Within DFT-r2SCAN, B6 Fe22 W1 (F-43m, cubic) is found to have a total DOS at the Fermi energy calculated with SOC of 0.56 per eV per atom and an E_coh (SOC) of 5.15 eV/atom.